Simulation summary

EuRhGe3 (space group I4mm) was studied in DFT (r2SCAN) (remark: metallic, and in good metals electrons carry most of the heat), where its Pugh's ductility index (B/G) equals 2.23, its speed of sound (longitudinal) equals 4.37 km s⁻¹, its S-wave velocity V_S equals 2.32 km s⁻¹, its average speed of sound equals 2.59 km s⁻¹, its Debye temperature T_D equals 286 K and its κ_ph,min equals 0.69 W/m-K.
Within DFT (r2SCAN), ordered Ta0.5Nb0.5ON (space group C2/m) is found to have a Pugh's ductility index (B/G) of 2.91, a speed of sound (longitudinal) of 6.85 km s⁻¹, a S-wave velocity V_S of 3.33 km s⁻¹, an average speed of sound of 3.74 km s⁻¹, a Debye temperature T_D of 468 K and a κ_ph,min of 1.3 W/m-K.
Within r2SCAN+rVV10, C5H12CuN2O4 (space group P-1) is found to have a Pugh's ductility index (B/G) of 2.27, a speed of sound (longitudinal) of 3.72 km s⁻¹, a S-wave velocity V_S of 1.96 km s⁻¹, an average speed of sound of 2.19 km s⁻¹, a Debye temperature T_D of 323 K and a κ_ph,min of 1.0 W/m-K.
Within r2SCAN+rVV10, NiCoTe4 (space group C2/m) (remark: metallic, and in good metals electrons carry most of the heat) is found to have a Pugh's ductility index (B/G) of 2.23, a speed of sound (longitudinal) of 3.25 km s⁻¹, a S-wave velocity V_S of 1.72 km s⁻¹, an average speed of sound of 1.93 km s⁻¹, a Debye temperature T_D of 203 K and a κ_ph,min of 0.47 W/m-K.
Rb2ZnGeSe4 (space group I-42m) was studied in r2SCAN+rVV10, where its Pugh's ductility index (B/G) equals 1.68, its speed of sound (longitudinal) equals 3.25 km s⁻¹, its S-wave velocity V_S equals 1.87 km s⁻¹, its average speed of sound equals 2.08 km s⁻¹, its Debye temperature T_D equals 205 K and its κ_ph,min equals 0.43 W/m-K.
Within DFT (r2SCAN), ZrPt9Ga2 (space group P4/mmm) (remark: metallic, and in good metals electrons carry most of the heat) is found to have a Pugh's ductility index (B/G) of 2.95, a speed of sound (longitudinal) of 4.39 km s⁻¹, a S-wave velocity V_S of 2.12 km s⁻¹, an average speed of sound of 2.38 km s⁻¹, a Debye temperature T_D of 285 K and a κ_ph,min of 0.78 W/m-K.
CaCo2AsN (space group Cmcm) was studied in DFT (r2SCAN) (remark: metallic, and in good metals electrons carry most of the heat), where its Pugh's ductility index (B/G) equals 1.68, its speed of sound (longitudinal) equals 5.78 km s⁻¹, its S-wave velocity V_S equals 3.33 km s⁻¹, its average speed of sound equals 3.70 km s⁻¹, its Debye temperature T_D equals 461 K and its κ_ph,min equals 1.2 W/m-K.
Within DFT (r2SCAN), MnRh4CuIn2 (space group P4/mmm) (remark: metallic, and in good metals electrons carry most of the heat) is found to have a Pugh's ductility index (B/G) of 2.69, a speed of sound (longitudinal) of 5.05 km s⁻¹, a S-wave velocity V_S of 2.52 km s⁻¹, an average speed of sound of 2.82 km s⁻¹, a Debye temperature T_D of 341 K and a κ_ph,min of 0.93 W/m-K.
Within DFT (r2SCAN), La3B4 (space group Immm) (remark: metallic, and in good metals electrons carry most of the heat) is found to have a Pugh's ductility index (B/G) of 1.95, a speed of sound (longitudinal) of 4.37 km s⁻¹, a S-wave velocity V_S of 2.41 km s⁻¹, an average speed of sound of 2.69 km s⁻¹, a Debye temperature T_D of 296 K and a κ_ph,min of 0.70 W/m-K.
Within DFT (r2SCAN), Y6SiP2S3 (space group C2/m) (remark: metallic, and in good metals electrons carry most of the heat) is found to have a Pugh's ductility index (B/G) of 1.46, a speed of sound (longitudinal) of 6.15 km s⁻¹, a S-wave velocity V_S of 3.68 km s⁻¹, an average speed of sound of 4.07 km s⁻¹, a Debye temperature T_D of 429 K and a κ_ph,min of 0.94 W/m-K.
Within r2SCAN+rVV10, SmAm4Se5 (space group R-3m) (remark: metallic, and in good metals electrons carry most of the heat) is found to have a Pugh's ductility index (B/G) of 1.59, a speed of sound (longitudinal) of 3.44 km s⁻¹, a S-wave velocity V_S of 2.01 km s⁻¹, an average speed of sound of 2.23 km s⁻¹, a Debye temperature T_D of 223 K and a κ_ph,min of 0.47 W/m-K.
Within DFT (r2SCAN), Ni6SnSe2 (space group I4mm) (remark: metallic, and in good metals electrons carry most of the heat) is found to have a Pugh's ductility index (B/G) of 2.36, a speed of sound (longitudinal) of 4.92 km s⁻¹, a S-wave velocity V_S of 2.56 km s⁻¹, an average speed of sound of 2.87 km s⁻¹, a Debye temperature T_D of 355 K and a κ_ph,min of 0.97 W/m-K.
Within DFT (r2SCAN), HfZr5Ru6 (space group Immm) (remark: metallic, and in good metals electrons carry most of the heat) is found to have a Pugh's ductility index (B/G) of 2.12, a speed of sound (longitudinal) of 5.64 km s⁻¹, a S-wave velocity V_S of 3.03 km s⁻¹, an average speed of sound of 3.38 km s⁻¹, a Debye temperature T_D of 390 K and a κ_ph,min of 0.98 W/m-K.
GaAlCr2O6 (space group R3) was studied in r2SCAN+U, where its Pugh's ductility index (B/G) equals 1.90, its speed of sound (longitudinal) equals 8.81 km s⁻¹, its S-wave velocity V_S equals 4.89 km s⁻¹, its average speed of sound equals 5.45 km s⁻¹, its Debye temperature T_D equals 768 K and its κ_ph,min equals 2.3 W/m-K.
Within DFT (r2SCAN), Y2Pt3CuGa4 (space group P-4m2) (remark: metallic, and in good metals electrons carry most of the heat) is found to have a Pugh's ductility index (B/G) of 5.25, a speed of sound (longitudinal) of 4.02 km s⁻¹, a S-wave velocity V_S of 1.57 km s⁻¹, an average speed of sound of 1.78 km s⁻¹, a Debye temperature T_D of 201 K and a κ_ph,min of 0.58 W/m-K.
LaRhBi2 (space group P4/nmm) was studied in r2SCAN+rVV10 (remark: metallic, and in good metals electrons carry most of the heat), where its Pugh's ductility index (B/G) equals 2.07, its speed of sound (longitudinal) equals 3.33 km s⁻¹, its S-wave velocity V_S equals 1.81 km s⁻¹, its average speed of sound equals 2.02 km s⁻¹, its Debye temperature T_D equals 201 K and its κ_ph,min equals 0.43 W/m-K.
Within DFT (r2SCAN), wurtzite GeSi (space group P63mc) is found to have a Pugh's ductility index (B/G) of 1.32, a speed of sound (longitudinal) of 6.56 km s⁻¹, a S-wave velocity V_S of 4.03 km s⁻¹, an average speed of sound of 4.44 km s⁻¹, a Debye temperature T_D of 477 K and a κ_ph,min of 1.1 W/m-K.
Within r2SCAN+rVV10, C12H10O2PbS2 (space group P21/c) is found to have a Pugh's ductility index (B/G) of 2.41, a speed of sound (longitudinal) of 3.98 km s⁻¹, a S-wave velocity V_S of 2.06 km s⁻¹, an average speed of sound of 2.30 km s⁻¹, a Debye temperature T_D of 312 K and a κ_ph,min of 0.93 W/m-K.
Be3Mn4Si3O12Te (space group P-43n) was studied in r2SCAN+U, where its Pugh's ductility index (B/G) equals 2.63, its speed of sound (longitudinal) equals 7.10 km s⁻¹, its S-wave velocity V_S equals 3.57 km s⁻¹, its average speed of sound equals 4.00 km s⁻¹, its Debye temperature T_D equals 506 K and its κ_ph,min equals 1.4 W/m-K.
LaMgRh2 (space group P4/mmm) was studied in DFT (r2SCAN) (remark: metallic, and in good metals electrons carry most of the heat), where its Pugh's ductility index (B/G) equals 2.71, its speed of sound (longitudinal) equals 4.34 km s⁻¹, its S-wave velocity V_S equals 2.16 km s⁻¹, its average speed of sound equals 2.42 km s⁻¹, its Debye temperature T_D equals 272 K and its κ_ph,min equals 0.68 W/m-K.
Within DFT (r2SCAN), MoNi4Pt3 (space group I4/mmm) (remark: metallic, and in good metals electrons carry most of the heat) is found to have a Pugh's ductility index (B/G) of 2.62, a speed of sound (longitudinal) of 5.00 km s⁻¹, a S-wave velocity V_S of 2.52 km s⁻¹, an average speed of sound of 2.82 km s⁻¹, a Debye temperature T_D of 358 K and a κ_ph,min of 1.0 W/m-K.
Within DFT (r2SCAN), Sr4BiO7 (space group P21) is found to have a Pugh's ductility index (B/G) of 2.13, a speed of sound (longitudinal) of 4.95 km s⁻¹, a S-wave velocity V_S of 2.66 km s⁻¹, an average speed of sound of 2.97 km s⁻¹, a Debye temperature T_D of 350 K and a κ_ph,min of 0.89 W/m-K.
Within DFT (r2SCAN), Ba4SrAl6 (space group P-6m2) (remark: metallic, and in good metals electrons carry most of the heat) is found to have a Pugh's ductility index (B/G) of 1.74, a speed of sound (longitudinal) of 3.70 km s⁻¹, a S-wave velocity V_S of 2.11 km s⁻¹, an average speed of sound of 2.34 km s⁻¹, a Debye temperature T_D of 220 K and a κ_ph,min of 0.44 W/m-K.
Within DFT (r2SCAN), Y2Pd4Ga3Sn (space group P-4m2) (remark: metallic, and in good metals electrons carry most of the heat) is found to have a Pugh's ductility index (B/G) of 3.87, a speed of sound (longitudinal) of 4.34 km s⁻¹, a S-wave velocity V_S of 1.90 km s⁻¹, an average speed of sound of 2.15 km s⁻¹, a Debye temperature T_D of 240 K and a κ_ph,min of 0.64 W/m-K.
ZnMnTiS4 (space group Imma) was studied in DFT (r2SCAN) (remark: metallic, and in good metals electrons carry most of the heat), where its Pugh's ductility index (B/G) equals 2.48, its speed of sound (longitudinal) equals 5.73 km s⁻¹, its S-wave velocity V_S equals 2.94 km s⁻¹, its average speed of sound equals 3.29 km s⁻¹, its Debye temperature T_D equals 368 K and its κ_ph,min equals 0.91 W/m-K.
SrTi11O20 (space group P-1) was studied in r2SCAN+U, where its Pugh's ductility index (B/G) equals 1.97, its speed of sound (longitudinal) equals 7.65 km s⁻¹, its S-wave velocity V_S equals 4.21 km s⁻¹, its average speed of sound equals 4.69 km s⁻¹, its Debye temperature T_D equals 625 K and its κ_ph,min equals 1.8 W/m-K.
Within DFT (r2SCAN), Pr2Mo2C3 (space group P2_1/c) (remark: metallic, and in good metals electrons carry most of the heat) is found to have a Pugh's ductility index (B/G) of 2.33, a speed of sound (longitudinal) of 5.64 km s⁻¹, a S-wave velocity V_S of 2.94 km s⁻¹, an average speed of sound of 3.29 km s⁻¹, a Debye temperature T_D of 388 K and a κ_ph,min of 1.0 W/m-K.
Within DFT (r2SCAN), EuAg4Sb2 (space group R-3m) (remark: metallic, and in good metals electrons carry most of the heat) is found to have a Pugh's ductility index (B/G) of 3.74, a speed of sound (longitudinal) of 3.06 km s⁻¹, a S-wave velocity V_S of 1.36 km s⁻¹, an average speed of sound of 1.53 km s⁻¹, a Debye temperature T_D of 161 K and a κ_ph,min of 0.40 W/m-K.
Within DFT (r2SCAN), CaAl2Si3O10 (space group Cc) is found to have a Pugh's ductility index (B/G) of 1.59, a speed of sound (longitudinal) of 5.68 km s⁻¹, a S-wave velocity V_S of 3.32 km s⁻¹, an average speed of sound of 3.69 km s⁻¹, a Debye temperature T_D of 452 K and a κ_ph,min of 1.2 W/m-K.
Within r2SCAN+rVV10, BiNiTe (space group P3m1) (remark: metallic, and in good metals electrons carry most of the heat) is found to have a Pugh's ductility index (B/G) of 2.55, a speed of sound (longitudinal) of 2.91 km s⁻¹, a S-wave velocity V_S of 1.47 km s⁻¹, an average speed of sound of 1.65 km s⁻¹, a Debye temperature T_D of 172 K and a κ_ph,min of 0.40 W/m-K.
ScAg2Al (space group P63/mmc) was studied in DFT (r2SCAN) (remark: metallic, and in good metals electrons carry most of the heat), where its Pugh's ductility index (B/G) equals 2.15, its speed of sound (longitudinal) equals 5.01 km s⁻¹, its S-wave velocity V_S equals 2.69 km s⁻¹, its average speed of sound equals 3.00 km s⁻¹, its Debye temperature T_D equals 337 K and its κ_ph,min equals 0.82 W/m-K.
Sc4Mg3Au (space group P4/mmm) was studied in DFT (r2SCAN) (remark: metallic, and in good metals electrons carry most of the heat), where its Pugh's ductility index (B/G) equals 1.82, its speed of sound (longitudinal) equals 5.02 km s⁻¹, its S-wave velocity V_S equals 2.83 km s⁻¹, its average speed of sound equals 3.15 km s⁻¹, its Debye temperature T_D equals 334 K and its κ_ph,min equals 0.76 W/m-K.